Computed values

the gas-phase insertion SiF4 + SiHCl → SiHClFSiF3; ωB97M-V//ωB97X-D3(BJ); Eckart tunneling factor at the highest transition state (100 °C) 1; Eckart tunneling factor at the highest transition state (200 °C) 1; Eckart tunneling factor at the highest transition state (300 °C) 1; Eckart tunneling factor at the highest transition state (400 °C) 1
bimolecular gas-phase exchange GeH2Cl2 + AlH3 → GeH3Cl + AlH2Cl; ωB97M-V//ωB97X-D3(BJ); Eckart tunneling factor at the highest transition state (100 °C) 1; Eckart tunneling factor at the highest transition state (200 °C) 1; Eckart tunneling factor at the highest transition state (300 °C) 1; Eckart tunneling factor at the highest transition state (400 °C) 1
homogeneous gas reaction MoBr4 + SiF2 → Mo(SiBrF2)Br3 (bond insertion); ωB97M-V//ωB97X-D3(BJ); Eckart tunneling factor at the highest transition state (100 °C) 1; Eckart tunneling factor at the highest transition state (200 °C) 1; Eckart tunneling factor at the highest transition state (300 °C) 1; Eckart tunneling factor at the highest transition state (400 °C) 1
the gas-phase oxidative addition CuCl + GeH4 → CuH(GeH3)Cl; ωB97M-V//ωB97X-D3(BJ); Eckart tunneling factor at the highest transition state (100 °C, triplet path) 2.1; Eckart tunneling factor at the highest transition state (200 °C, triplet path) 1.6; Eckart tunneling factor at the highest transition state (300 °C, triplet path) 1.3; Eckart tunneling factor at the highest transition state (400 °C, triplet path) 1.2
protonolysis reaction WOCl4(g) + CH3CH2OH(g) → WO(CH3CH2O)Cl3(g) + HCl(g); ωB97M-V//ωB97X-D3(BJ); Eckart tunneling factor at the highest transition state (100 °C) 1; Eckart tunneling factor at the highest transition state (200 °C) 1; Eckart tunneling factor at the highest transition state (300 °C) 1; Eckart tunneling factor at the highest transition state (400 °C) 1
gas-phase abstraction reaction of WOF4 with GeH3 to give WOF3 and GeH3F; ωB97M-V//ωB97X-D3(BJ); Eckart tunneling factor at the highest transition state (100 °C) 1.3; Eckart tunneling factor at the highest transition state (200 °C) 1.2; Eckart tunneling factor at the highest transition state (300 °C) 1.1; Eckart tunneling factor at the highest transition state (400 °C) 1.1
gas-phase conversion of TaBr5 to Ta(SiCl3)Br4 via silylation by Si2Cl6 with release of SiBrCl3; ωB97M-V//ωB97X-D3(BJ); Eckart tunneling factor at the highest transition state (100 °C) 1; Eckart tunneling factor at the highest transition state (200 °C) 1; Eckart tunneling factor at the highest transition state (300 °C) 1; Eckart tunneling factor at the highest transition state (400 °C) 1
gas-phase protolysis of Ir(hfac)(CO)2 by HI to IrI(CO)2 + H(hfac), Hhfac: hexafluoroacetylacetone (enol), hfac: hexafluoroacetylacetonate; ωB97M-V//ωB97X-D3(BJ); Eckart tunneling factor at the highest transition state (100 °C) 1; Eckart tunneling factor at the highest transition state (200 °C) 1; Eckart tunneling factor at the highest transition state (300 °C) 1; Eckart tunneling factor at the highest transition state (400 °C) 1
gas-phase insertion SiH(N(CH3)2)3 + SiCl2 → CH3N(CH3)Si(N(CH3)2)(SiHCl2)N(CH3)CH3; ωB97M-V//ωB97X-D3(BJ); Eckart tunneling factor at the highest transition state (100 °C) 1; Eckart tunneling factor at the highest transition state (200 °C) 1; Eckart tunneling factor at the highest transition state (300 °C) 1; Eckart tunneling factor at the highest transition state (400 °C) 1
MoOCl4 + H2S → Mo(OH)(SH)Cl4 (addition, gas phase); ωB97M-V//ωB97X-D3(BJ); Eckart tunneling factor at the highest transition state (100 °C) 2.2; Eckart tunneling factor at the highest transition state (200 °C) 1.6; Eckart tunneling factor at the highest transition state (300 °C) 1.4; Eckart tunneling factor at the highest transition state (400 °C) 1.3
protonolysis reaction Nb(NH2)2Cl3(g) + NH3(g) → Nb(NH2)3Cl2(g) + HCl(g); ωB97M-V//ωB97X-D3(BJ); Eckart tunneling factor at the highest transition state (100 °C) 1; Eckart tunneling factor at the highest transition state (200 °C) 1; Eckart tunneling factor at the highest transition state (300 °C) 1; Eckart tunneling factor at the highest transition state (400 °C) 1
the gas-phase silylation Pt(acac)2 + SiHCl3 → Pt(SiCl3)(acac) + Hacac, Hacac: acetylacetone (enol), acac: acetylacetonate; ωB97M-V//ωB97X-D3(BJ); Eckart tunneling factor at the highest transition state (100 °C) 1; Eckart tunneling factor at the highest transition state (200 °C) 1; Eckart tunneling factor at the highest transition state (300 °C) 1; Eckart tunneling factor at the highest transition state (400 °C) 1
bimolecular gas-phase exchange SiH2ClCH3 + AlH3 → SiH3Cl + AlH2(CH3); ωB97M-V//ωB97X-D3(BJ); Eckart tunneling factor at the highest transition state (100 °C) 1; Eckart tunneling factor at the highest transition state (200 °C) 1; Eckart tunneling factor at the highest transition state (300 °C) 1; Eckart tunneling factor at the highest transition state (400 °C) 1
protolytic cleavage of a ligand from RhCl(CO)2 by CH3C(O)OH yielding Rh(CH3C(O)O)(CO)2 and HCl in the gas phase; ωB97M-V//ωB97X-D3(BJ); Eckart tunneling factor at the highest transition state (100 °C) 1; Eckart tunneling factor at the highest transition state (200 °C) 1; Eckart tunneling factor at the highest transition state (300 °C) 1; Eckart tunneling factor at the highest transition state (400 °C) 1
protonolysis of Si(CH3)2(N(CH3)2)(OCH3) by CH3OH in the gas phase, yielding Si(CH3)(N(CH3)2)(OCH3)2 and CH4; ωB97M-V//ωB97X-D3(BJ); Eckart tunneling factor at the highest transition state (100 °C) 1.8; Eckart tunneling factor at the highest transition state (200 °C) 1.4; Eckart tunneling factor at the highest transition state (300 °C) 1.3; Eckart tunneling factor at the highest transition state (400 °C) 1.2
gas-phase abstraction Ru(MeCp)2 + H → Ru(cyclo[C(CH2)CHCHCHCH])(MeCp) + H2; ωB97M-V//ωB97X-D3(BJ); Eckart tunneling factor at the highest transition state (100 °C) 4.3; Eckart tunneling factor at the highest transition state (200 °C) 2.4; Eckart tunneling factor at the highest transition state (300 °C) 1.8; Eckart tunneling factor at the highest transition state (400 °C) 1.5
gas-phase abstraction Pt(CH3)2(cod) + O → Pt(cyclo[CH2CH2CHCHCH2CHCHCH])(CH3)2 + OH, cod: 1,5-cyclooctadiene; ωB97M-V//ωB97X-D3(BJ); Eckart tunneling factor at the highest transition state (100 °C) 1; Eckart tunneling factor at the highest transition state (200 °C) 1; Eckart tunneling factor at the highest transition state (300 °C) 1; Eckart tunneling factor at the highest transition state (400 °C) 1
the gas-phase protolysis GaH2(CH3) + H2 → GaH3 + CH4; ωB97M-V//ωB97X-D3(BJ); Eckart tunneling factor at the highest transition state (100 °C) 7.6; Eckart tunneling factor at the highest transition state (200 °C) 2.9; Eckart tunneling factor at the highest transition state (300 °C) 2; Eckart tunneling factor at the highest transition state (400 °C) 1.6
bimolecular gas-phase exchange SiHCl(CH3)2 + SiH4 → SiH2ClCH3 + SiH3CH3; ωB97M-V//ωB97X-D3(BJ); Eckart tunneling factor at the highest transition state (100 °C) 1.1; Eckart tunneling factor at the highest transition state (200 °C) 1; Eckart tunneling factor at the highest transition state (300 °C) 1; Eckart tunneling factor at the highest transition state (400 °C) 1
gas-phase protolysis Sc(Me-amd)Cp2 + CH3OH → Sc(CH3O)Cp2 + HMe-amd, HMe-amd: N,N'-dimethylacetamidine, Me-amd: N,N'-dimethylacetamidinate; ωB97M-V//ωB97X-D3(BJ); Eckart tunneling factor at the highest transition state (100 °C) 1; Eckart tunneling factor at the highest transition state (200 °C) 1; Eckart tunneling factor at the highest transition state (300 °C) 1; Eckart tunneling factor at the highest transition state (400 °C) 1
the gas-phase abstraction AlH(CH3)2 + O → AlH(CH2)(CH3) + OH; ωB97M-V//ωB97X-D3(BJ); Eckart tunneling factor at the highest transition state (100 °C) 1; Eckart tunneling factor at the highest transition state (200 °C) 1; Eckart tunneling factor at the highest transition state (300 °C) 1; Eckart tunneling factor at the highest transition state (400 °C) 1
gas-phase abstraction reaction of IrCl(CO)3 with SiH3 to give Ir(CO)3 and SiH3Cl; ωB97M-V//ωB97X-D3(BJ); Eckart tunneling factor at the highest transition state (100 °C) 1; Eckart tunneling factor at the highest transition state (200 °C) 1; Eckart tunneling factor at the highest transition state (300 °C) 1; Eckart tunneling factor at the highest transition state (400 °C) 1
the gas-phase protolysis MoCp2Cl2 + HCl → MoCpCl3 + CpH; ωB97M-V//ωB97X-D3(BJ); Eckart tunneling factor at the highest transition state (100 °C, triplet path) 1; Eckart tunneling factor at the highest transition state (200 °C, triplet path) 1; Eckart tunneling factor at the highest transition state (300 °C, triplet path) 1; Eckart tunneling factor at the highest transition state (400 °C, triplet path) 1
the gas-phase ligand exchange RuCl4 + SiH(CH3)3 → RuHCl3 + SiCl(CH3)3; ωB97M-V//ωB97X-D3(BJ); Eckart tunneling factor at the highest transition state (100 °C) 1; Eckart tunneling factor at the highest transition state (200 °C) 1; Eckart tunneling factor at the highest transition state (300 °C) 1; Eckart tunneling factor at the highest transition state (400 °C) 1